DFT results

hybrid DFT (HSE06) predicts that orthorhombic Ca₂Se₃SiTe (Amm2, No. 38) (remark: doubtful: it includes the strain energy of another functional's geometry) has an enthalpy of mixing ΔH_mix from the Cmmm end members Ca₂SiSe₄ and Ca₂SiTe₄ of -15.23 meV per atom. DFT (PBEsol) predicts that orthorhombic Ca₂SeSiTe₃ (Amm2, No. 38) (remark: doubtful: the cell and its end members may not have kept one structure) has an enthalpy of mixing ΔH_mix from the Cmmm end members Ca₂SiSe₄ and Ca₂SiTe₄ of 30.95 meV per atom.